First-principles data

Within HSE06, as a correction to r²SCAN+rVV10, a (001)-oriented surface of monoclinic SnCdCu2TeSe3 (Cm) (remark: from the mean of two faces 0.3 eV apart) is found to have an ionization energy I from DFT-HSE06 of 5.21 eV and an electron affinity χ of the lowest-energy surface calculated with HSE06 of 4.45 eV.